* SnSi9 [Imm2]: r²SCAN-L (remark: doubtful: it includes the strain energy of another functional's geometry) ΔE_f 0.05 eV atom⁻¹
* Sc3AgGa2 [P4/mmm]: r²SCAN+D3(BJ) ΔE_f -0.56 eV atom⁻¹
* indium selenide InSe [C2/m, no. 12]: MGGAC calculated lowest direct bandgap 1.669 eV; vs lab value: InSe (rhombohedral, R3m): smallest direct gap 1.35 eV
* Mg2Zn5STe6 [R3m]: r²SCANh atomic volume 28.5 Å^3/atom
* potassium rubidium scandium telluride K2RbSc3Te6 [Cm, no. 8]: r²SCAN density 4.413 g/cm³, nearest-neighbor distance averaged over all atoms 3.098 Å, cell length a 7.447 Å, b lattice parameter 12.90 Å, cell length c 8.701 Å, lattice angle β of the conventional cell 106.6 °
* Li3PSe4 [Pmn21, no. 31]: M06 calculated electronic band gap 3.74 eV
* OsK2O2BrCl3 [Fmm2, no. 42]: r²SCAN (remark: doubtful) electron effective mass 5.69 m0
* indium gallium aluminum oxide InGa2AlO6 [R-3, no. 148], -0.75% (0001) biaxial strain: r²SCAN cell length a 5.123 Å, cell length c 13.70 Å, density 6.035 g/cm³, nearest-neighbor distance averaged over all atoms 1.919 Å, shortest In–X distance (X in the first shell) 2.153 Å, d_max from In to its first coordination shell 2.153 Å
* GeSi2 [I41/amd, no. 141], +0.8% (001) biaxial strain: r²SCAN strain along the (001) plane normal -0.589 %
* Cu2AgSbTe4 [I-42m, no. 121]: PET-OMat-S (machine-learned potential) (remark: without LO-TO splitting) highest-frequency Γ mode without LO–TO splitting 167 cm⁻¹
* Mg4ZnO5 [R-3m], +1.6% biaxial strain in the (0001) plane: GGA-PBEsol strain energy per atom 5.225 meV per atom, mean biaxial stress (tension positive) 5.725 GPa
* AuInTe2 [P1]: r²SCAN cell length a 4.698 Å, b lattice parameter 7.433 Å, cell length c 7.594 Å, density 7.223 g/cm³, nearest-neighbor distance averaged over all atoms 2.689 Å, average distance d_avg from Te to the 3 nearest atoms 2.783 Å